* the intermediate in the aqueous oxidation of the Ge-Ge bond of Ge(OGeH3)3-GeH3 (a cluster model of germanium under its native oxide) by peracetic acid, 3 further explicit waters, etchant at 1 mol/L, multistep oxidation; at this point: adduct: ωB97M-V/SMD//B3LYP-D4 Ge-Ge Wiberg bond order (bond to the leaving group) 0.89, intrinsic atomic orbital charge on the central Ge 1.28 e, intrinsic atomic orbital charge on the leaving Ge 0.28 e
* a-HfSiO₄, reaction Si-O + NH3 → Si-NH2 + H-O of one molecule with one Si-O bond, at one 1.6 Å bond picked for a low transition state, with the attacked Si bonded to 4 O, and the leaving O to 2 Si at an angle of 130° to the bond: transition-state theory on r2SCAN+rVV10 (remark: not checked against measurements; a learned potential made the glass; other bonds change too; may be several orders of magnitude too high; the search is unsure in glasses with a metal; includes the molecule's move from another atom, where it may react more easily; the attacked bond doesn't fully break; no tunnelling or back reaction) log10 of the rate constant in s⁻¹ (once the molecule is beside the bond, 25 °C) -10.4
* rhombohedral InGaZnO₄ (R3m) with V substituting for 11.1% of the Ga (1.4×10²¹ dopants per cm³), crystal with Ga and Zn in separate layers, periodic array of neutral dopants, at the undoped r2SCAN lattice, site symmetry m, no spin-orbit coupling: TASK on r2SCAN geometries (remark: not checked against measurements; another form is close in energy, and other methods may prefer it; other states lie between the host-like edges) theoretical gap between the doped cell's filled and empty bands (at the sampled k-points) 0.582 eV
* Mo₃Si (space group Pm3̄n, no. 223), free-standing (100) slab, 1.16 nm thick,, 9 atomic layers, both faces Mo/Si-terminated: DFT (r2SCAN) density of states at the Fermi level 0.556 states/(eV atom)
* amorphous In-Ga-Zn oxide (In:Ga:Zn = 2:1:2), Zn atom (neighbours O at 1.87, 1.94, 1.99 and 2.23 Å; nearest metal Zn at 2.62 Å), defect-free, quenched sample 5: r2SCAN ΔSCF (remark: not checked against measurements; a learned potential made the glass) core-level Zn 2p binding-energy shift (relative to its element's mean in the defect-free film) 0.27 eV
* solution equilibrium [Sr(H₂O)₉]^2+ + C₁₀H₁₂N₂O₈^4- <=> [Sr(C₁₀H₁₂N₂O₈)(H₂O)₃]^2- + 6 H₂O (water as solvent), ligand, in any protonation state: ethylenediaminetetraacetate: r2SCAN-D4/SMD//B3LYP-D4 with 12 explicit outer waters (remark: the same calculation in ωB97M-V/SMD missed its lab check; the method's mean absolute error on like measurements is 2.9 log units) log10 of the binding constant at 25 °C 22.0
* reaction Ti(CH3)2Cp2* + H* → Ti(CH3)2(Cp)* + CpH* on Si/Ti-terminated Ti5Si3(0001): rev-vdW-DF2 (remark: this method puts whole depositions too far uphill; the program warned about an electronic state) reaction energy (each species adsorbed separately) -1.13 eV
* the gas-phase oxidative addition IrCl3 + Si2H6 → Ir(SiH3)2Cl3: transition-state theory with Eckart tunneling on PBE0-D3(BJ)//ωB97X-D3(BJ) (remark: the same calculation in ωB97M-V missed its lab check on rates; in ωB97M-V at 300 °C it's limited by collisions, so only an upper bound; needs a change of spin, so may be far slower; overstated, as the saddle lies below the reactants; may be far slower at low pressure; strong spin-orbit coupling is left out) log10 of the rate constant in cm³ molecule⁻¹ s⁻¹ (100 °C, triplet path, high-pressure limit) -9.5, log10 of the rate constant in cm³ molecule⁻¹ s⁻¹ (200 °C, triplet path, high-pressure limit) -9.5, log10 of the rate constant in cm³ molecule⁻¹ s⁻¹ (300 °C, triplet path, high-pressure limit) -9.4, log10 of the rate constant in cm³ molecule⁻¹ s⁻¹ (400 °C, triplet path, high-pressure limit) -9.4
* non-crystalline In–Ga–Zn oxide with [In]:[Ga]:[Zn] = 1:3:6, O atom (neighbours Ga at 1.83 Å (which has 4 O), Zn at 2.03 Å (4 O), In at 2.10 Å (6 O)), defect-free, quenched sample 7, 1 eV broadening, energy scale calibrated to ZnO's measured peak: r2SCAN with half a core hole (remark: such values missed their lab check; a learned potential made the glass) onset of the O K-edge absorption (where the cross-section reaches 0.25 Mb) 532.14 eV, centroid of the O K-edge absorption (over 528 to 548 eV) 538.64 eV, peak energy of the O K-edge absorption (1st of 3 peaks) 534.6 eV, peak energy of the O K-edge absorption (2nd of 3 peaks) 537.8 eV, peak energy of the O K-edge absorption (3rd of 3 peaks) 545.2 eV
* Pca2₁ Hf₀.₅Zr₀.₅O₂ with 3.12% Be on cation sites, compensated by vacancies on 1.56% of O sites, (111) film at 0% biaxial strain, one quasi-random Zr16Hf15BeO63 cell, lowest unconstrained path found for polarization reversal in 32 formula units: r2SCAN+rVV10 volume per cation site (at the transition state) 33.54 Å³, theoretical band gap (at the transition state) 4.38 eV
* reaction Al(MeCp)Cl* → AlCl* + (MeCp)* on Al-terminated D023-ZrAl3(110): harmonic transition-state theory on r2SCAN+rVV10//rev-vdW-DF2 (remark: the same calculation in rev-vdW-DF2 missed its lab check on barriers) log10 of the forward rate constant in s⁻¹ (200 °C) 7.9, log10 of the forward rate constant in s⁻¹ (300 °C) 8.7, log10 of the forward rate constant in s⁻¹ (400 °C) 9.3, log10 of the backward rate constant in s⁻¹ (300 °C, per site at unit coverages) 9.7
* SiO₂/4H-SiC structure (polar faces) after nitridation, O atom (bonded to 1 H at 0.97 Å and 2 Si at 1.77 to 1.80 Å; bonded to the added H; 0.9 Å into the amorphous SiO2 from the interface at the Si face (0001) of 4H-SiC) at interstitial H (charge +1; 1.4 Å into the amorphous SiO2 from the interface at the Si face (0001) of 4H-SiC) in a stack: HSE06 ΔSCF (remark: atoms' shifts narrowly missed their lab check; one small model of the interface) core-level O 1s binding-energy shift (relative to the same atom without the defect) 3.70 eV
* rupture of the Si-N bond of Si(NHSiH₃)₂(OH)-NHSiH₃ (cluster model of silicon nitride) in aqueous solution by the anion HO₂⁻ with its O-O bond kept, 3 further explicit waters, etchant at 1 mol/L, associative path: PBE0-D3(BJ)/SMD//B3LYP-D4 (remark: this method missed its lab check) Gibbs energy of the product complex relative to the separated reactants (25 °C) -12.3 kJ/mol
* non-crystalline In–Ga–Zn oxide with [In]:[Ga]:[Zn] = 2:1:3, O atom (bonded to 1 Ga and 3 Zn; 3.13 Å from the defect) at an O vacancy holding two H (charge +2; as one H on metal and a hydroxyl; the missing O was bonded to 3 In and 1 Zn; nearest metals In at 2.1 Å, In at 2.1 Å, Zn at 2.5 Å, In at 2.6 Å and Zn at 3.2 Å): LAK on r2SCAN geometries (remark: such values missed their lab check; a learned potential made the glass; the sign means little, as η is near 1) quadrupole coupling C_Q of ¹⁷O -4.09 MHz
* In-Zn-O in the amorphous phase (In:Zn at. ratio 5:1), O atom (neighbours Zn at 2.11 Å (which has 5 O), In at 2.14 Å (6 O), In at 2.16 Å (5 O), In at 2.23 Å (6 O)), defect-free, quenched sample 6, 1 eV broadening, energy scale calibrated to ZnO's measured peak: LAK with a full core hole on r2SCAN geometries (remark: such values missed their lab check; a learned potential made the glass) onset of the O K-edge absorption (where the cross-section reaches 0.25 Mb) 531.48 eV, centroid of the O K-edge absorption (over 528 to 548 eV) 538.15 eV, peak energy of the O K-edge absorption (1st of 2 peaks) 533.5 eV, peak energy of the O K-edge absorption (2nd of 2 peaks) 537.8 eV
* hydroxylated ZrO₂(001) of the monoclinic phase, with 7.5 bridging OH groups per nm², reaction O-H* + TaCl5 → O-TaCl4* + HCl (first ligand exchange), 1.07 nm² cell: HSE06-D3(BJ)//r2SCAN+rVV10 (remark: not checked against measurements) adsorption energy before reaction (negative if bound) -2.63 eV, reaction energy (from the separated reactants to the separated products) -1.10 eV, reaction energy (from the separated reactants to the separated products, at the best site found) -2.31 eV, reaction energy (from the separated reactants to the adsorbed products, before desorption) -1.48 eV, desorption energy of the gaseous product 0.38 eV
* amorphous Si₃₆O₇₅H₆ cell representing SiO₂ with one OH per six silicon atoms, one Cl2 molecule, at one cell's lowest site, centred 3.23 Å from the nearest atom of the undisturbed glass, closest contact Cl to H 2.95 Å, at rest: r2SCAN+rVV10 (remark: the glass is a bond-switching model) harmonic wavenumber of the guest with the glass held still (highest mode) 550 cm-1, harmonic wavenumber of the guest with the glass held still (2nd highest mode) 100 cm-1, harmonic wavenumber of the guest with the glass held still (3rd highest mode) 50 cm-1, harmonic wavenumber of the guest with the glass held still (4th highest mode) 50 cm-1, harmonic wavenumber of the guest with the glass held still (5th highest mode) 40 cm-1, harmonic wavenumber of the guest with the glass held still (6th highest mode) 20 cm-1
* ordered Ga₀.₂₅Al₀.₇₅P (space group P4̄3m, no. 215), Sn_P center, an ordered alloy: hybrid DFT (HSE06) (remark: not checked against measurements) zero phonon line (electron capture at charge 0) 1.24 eV, relaxation energy (electron capture at charge 0) 0.31 eV, mean phonon energy (electron capture at charge 0) 39 meV, lower bound on the Huang Rhys factor (electron capture at charge 0) 7.8, classical barrier to nonradiative capture (electron capture at charge 0) 0.71 eV, emission peak if radiative (electron capture at charge 0) 0.94 eV
* unpassivated (010) face of β-Ga₂O₃, ordered monolayer of the amine C4H11N (R-NH2 → RNH2*, R = butyl), 1.46 molecules per nm², 1 per cell: rev-vdW-DF2 (remark: this kind of calculation missed its lab check; such tilts were far too large) tilt of the tails from the surface normal 78 degrees
* amorphous SiBCN with 8% H (modelled as Si28B24N54C8H10), one Xe atom, at one cell's bottleneck, centred 1.73 Å from the nearest atom of the undisturbed glass, closest contact Xe to H 2.35 Å: PBE0-D3(BJ) on r2SCAN+rVV10 geometries (remark: not checked against measurements; the glass is a bond-switching model; bonds of the glass change; what the saddle joins is unconfirmed; a structure isn't fully relaxed; the barrier is only a lower bound for its path; one of the path's saddles is unconfirmed, so the barrier may be too low; counted from a lower form of the glass) barrier to diffusion (highest point of the easiest path through the glass, relative to the lowest site) 5.41 eV
* W_Ti-doped TiO₂ anatase (I41/amd) at 3.12% Ti-site occupancy (9.1×10^20 cm^-3), periodic array of neutral dopants, at the undoped r2SCAN lattice: DFT (r2SCAN) (remark: not checked against measurements) mean linear lattice strain if the cell were freed 0.110 %, lattice strain along c if the cell were freed -0.386 %, lattice strain perpendicular to c if the cell were freed 0.359 %, linear lattice strain per dopant density 1.21 Å³, theoretical change in the band gap from the dopants' lattice strain alone -0.034 eV
* reaction TiCpCl3* → TiCl3* + (Cp)* on Si/Ti-terminated C54-TiSi2(131) (axes a < b < c): RPBE//rev-vdW-DF2 (remark: this method puts whole depositions too far uphill) reaction energy (each species adsorbed separately) -1.74 eV
* reaction Rh(CH2CHCHCH2)(Cp)* + O* → Rh(CH2CHCCH2)(Cp)* + OH* on Rh(211) precovered with 7.9 O per nm², 1.78 nm² cell: rev-vdW-DF2 (remark: this method missed its lab check on clean surfaces' barriers; the layer rearranges into a higher form than its reference, and a lower one may exist; the barrier may be too high, as the path starts above the reactants' lowest state) activation barrier from the separately adsorbed reactants 1.58 eV
* fluorinated (1̄11) surface of monoclinic HfO₂ with 18.3 F atoms per nm², reaction Hf* + 4 F* + 4 Zn(C2H5)2(g) → Hf vacancy + Hf(C2H5)4(g) + 4 ZnF(C2H5)(g) at a top Hf atom (originally bonded to 6 F; already out on the surface, 6.3 Å from its lattice site), in a rebuilt form of the surface, 1.31 nm² cell: ωB97M-V//r2SCAN+rVV10 (remark: r2SCAN+rVV10 missed its lab check on which materials etch; the surface has many rebuilt forms, and lower ones may exist; the surface is metastable, as it has a lower form) overall reaction energy per atom removed 7.49 eV
* single V adatom on the W(110) surface: DFT (PBEsol) (remark: the same calculation in r2SCAN+rVV10 missed its lab check on barriers; functionals disagree on its spin) hopping diffusion barrier in the easiest direction 0.597 eV
* adsorbed AlF on Al-terminated NiAl(100): detailed balance with unit sticking on rev-vdW-DF2 (remark: this method missed its lab check on binding energies) log10 of the desorption rate constant in s⁻¹ (200 °C) -9.4, log10 of the desorption rate constant in s⁻¹ (300 °C) -5.1, log10 of the desorption rate constant in s⁻¹ (400 °C) -2.0
* amorphous Ga-Zn oxide (Ga:Zn = 1:1), Ga atom (bonded to 4 O; 3.85 Å from the defect) at interstitial H (charge -1; as H on metal; nearest metals Zn at 1.6 Å, Zn at 1.8 Å, Ga at 3.1 Å, Ga at 3.1 Å and Zn at 3.3 Å): DFT (r2SCAN) (remark: such values missed their lab check; a learned potential made the glass; usually not the lowest form at this charge; the sign means little, as η is near 1) quadrupole coupling C_Q of ⁷¹Ga -7.3 MHz, field-gradient asymmetry η 0.92
* 4H-CSi, substitutional vanadium on the Si site complexed with substitutional Mg on the Si site, in its lowest form at each charge: DFT (r2SCAN) (remark: not checked against measurements) relaxation volume (charge -2, Fermi level at the valence band top) 11.8 Å³, relaxation volume (charge -2, Fermi level at the conduction band bottom) 11.1 Å³, slope of the formation energy with tensile biaxial strain in the (001) plane (charge -2, Fermi level at the valence band top) -251 meV/%, slope of the formation energy with tensile strain under uniaxial stress along [100] (charge -2, Fermi level at the valence band top, minimum over orientations) -120 meV/%, slope of the formation energy with tensile strain under uniaxial stress along [100] (charge -2, Fermi level at the valence band top, maximum over orientations) -61 meV/%
* the reaction HCOOH* → HCOO* + H* on Ru(0001) precovered with 1.3 hfac per nm², 1.59 nm² cell, hfac: hexafluoroacetylacetonate: RPBE//rev-vdW-DF2 (remark: an adsorbed state may be short-lived) activation barrier from the adsorbed reactant 0.54 eV
* 5-atom tin cluster supported on clean CoSi₂(111) with Si-Co-Si trilayer termination, lowest form found, unreacted with the surface: r2SCAN+rVV10 (remark: this method missed its lab check; a larger cell may hold a lower, longer shape) binding energy per atom against isolated adatoms (positive if bound) -0.50 eV, energy to detach one atom as an isolated adatom -0.32 eV, binding energy per atom against free atoms (positive if bound) 4.13 eV, energy to split into adsorbed clusters of 3 and 2 atoms 0.36 eV
* 2H-MoS₂ (space group P6₃/mmc, no. 194), C_S-C_S pair, 2H polytype, at the measured lattice, charge 0, D3h symmetry: hybrid DFT (HSE06) bond length C-C (at the defect) 1.702 Å
* amorphous InGaZnO4 with 6.9 OH per nm², band of the C-C stretch of CH3 bonded to C (mixed with the O-C stretch of CH bonded to two C and O; the lower in wavenumber of 2 such; one mode per cell) at the reacting site before the step O-AlMe(OiPr)* + H2O → O-Al(OH)(OiPr)* + CH4 (earlier: AlMe2(OiPr) monomer binds at O-H and loses Me as CH4), 1.2 nm² cell: DFT (PBEsol) (remark: not checked against measurements; one small patch, and a learned potential made the glass) infrared intensity (per cell, field normal to the surface) 0.0 km/mol